Calculated properties

| Compound | System | Functional | Remark | Result |
|---|---|---|---|---|
| H-passivated Si(111) | reaction Cl(g) + H* → HCl(g) (abstraction by a radical) at a surface Si atom, slab area 1.15 nm² per cell | HSE06-D3(BJ)//r2SCAN+rVV10 | r2SCAN+rVV10 missed its lab check on barriers; a lower path may exist; a state is metallic, and so sensitive to the k-mesh; its electronic state is in doubt; other bonds change too; the surface has already gained unpaired spins | ΔE‡ relative to the adsorbed reactants 0.90 eV |
| bixbyite indium(III) oxide | Te-for-O substitution, minimum-energy configuration at every charge state | hybrid DFT (HSE06) | not checked against measurements | (+2/0) charge transition level above the VBM at -1.5% hydrostatic volume change 2.213 eV; (+2/0) charge transition level above the VBM at +1.5% hydrostatic volume change 2.166 eV; E_v-referenced +2/0 charge-state transition energy at -2% biaxial strain in the (001) plane, most favourable orientation 2.249 eV; E_v-referenced +2/0 charge-state transition energy at +2% biaxial strain in the (001) plane, most favourable orientation 2.165 eV; (+2/0) charge transition level above the VBM at -1% strain under uniaxial stress along [110], most favorable defect orientation 2.195 eV; (+2/0) charge transition level above the VBM at +1% strain under uniaxial stress along [110], most favorable defect orientation 2.174 eV |